Calculated properties

[LAK on r2SCAN geometries] low-density non-crystalline InGaZnO4 (mass density 4.75 g/cm³), O atom (bonded to 2 In and 1 Zn; 3.09 Å from the defect) at an O vacancy holding one H (charge -1; as H on metal; the missing O was bonded to 2 In and 1 Ga; nearest metals Ga at 1.9 Å, In at 2.0 Å, In at 3.1 Å, Zn at 3.1 Å and In at 3.8 Å) (remark: such values missed their lab check; a learned potential made the glass; it may ionize in a larger cell; metals trap two of the electrons, and in HSE06 such forms are almost never as stable as charge +1): quadrupole coupling C_Q of ¹⁷O = -3.96 MHz